Computed values

r2SCAN predicts that RbK2As7 (Cc) has a density of 3.40 g/cm³ and a cohesive energy of 2.71 eV/atom.

PBE gives La2Cu2Br (R-3m) a density of 6.11 g/cm³, an energy above competing phases of -13 meV/atom, a cohesive energy of 4.08 eV/atom and a states at Fermi level of 0.83 per eV per atom.

r2SCAN predicts that Tl2ThOF4 (Amm2) has a density of 7.84 g/cm³, an energy above competing phases of 105 meV/atom and a cohesive energy of 5.10 eV/atom.

PBE gives Pt₃Ga (Imma, #74) a density of 17.72 g/cm³, an energy above competing phases of 8 meV/atom, a cohesive energy of 5.25 eV/atom and a states at Fermi level of 0.64 per eV per atom.

r2SCAN gives Rb₂CuFeS₄ (Fddd, #70) a density of 3.35 g/cm³, an energy above competing phases of 83 meV/atom, a cohesive energy of 3.56 eV/atom and a states at Fermi level of 0.33 per eV per atom.

r2SCAN+U gives La₄Fe₃RuO₁₂ (P1̄, #2) a density of 6.85 g/cm³ and an energy above competing phases of 16 meV/atom.

PBE predicts that LiCa₂MnH₆ (Fm3̄m, #225) has a density of 2.69 g/cm³ and a cohesive energy of 2.76 eV/atom.

r2SCAN predicts that TiReGe (P4/nmm, #129) has a density of 10.69 g/cm³, an energy above competing phases of 228 meV/atom, a cohesive energy of 5.66 eV/atom and a states at Fermi level of 1.01 per eV per atom.

r2SCAN gives NaAgO₂ (C2/m, #12) a density of 5.23 g/cm³, an energy above competing phases of 23 meV/atom and a cohesive energy of 3.20 eV/atom.

rev-vdW-DF2 gives RbTaCl₆ (C2/c, #15) a density of 3.67 g/cm³ and an energy above competing phases of -73 meV/atom.

r2SCAN+rVV10 predicts that Zn(OH)₂·3H₂O (P1, #1) has a density of 2.46 g/cm³ and a cohesive energy of 3.60 eV/atom.

r2SCAN+U gives Li3Mn2(PO4)3 (P21/c) a density of 3.12 g/cm³ and an energy above competing phases of 16 meV/atom.

r2SCAN gives CrN (Pm-3n) a density of 4.14 g/cm³, an energy above competing phases of 395 meV/atom, a cohesive energy of 4.61 eV/atom and a states at Fermi level of 0.25 per eV per atom. Measurements on CrN (NaCl type, Fm-3m) find a cohesive energy of 5.14 eV per atom. Measurements on CrN (fcc, Fm-3m) find a density of 6.12 g/cm³.

r2SCAN gives TiAl (Pmma, #51) a density of 3.84 g/cm³, an energy above competing phases of 26 meV/atom, a cohesive energy of 4.56 eV/atom and a states at Fermi level of 0.47 per eV per atom. As measured, TiAl (L1_0, P4/mmm) has a cohesive energy of 4.51 eV per atom. As measured, TiAl (P4/mmm) has a density of 3.91 g/cm³.

r2SCAN gives CaZn₂Si₂ (I4/mmm, #139) a density of 4.22 g/cm³, an energy above competing phases of 10 meV/atom, a cohesive energy of 3.21 eV/atom and a states at Fermi level of 0.15 per eV per atom.

PBEsol gives LuScCuZn (P4/nmm, #129) a density of 7.91 g/cm³ and a states at Fermi level of 0.73 per eV per atom.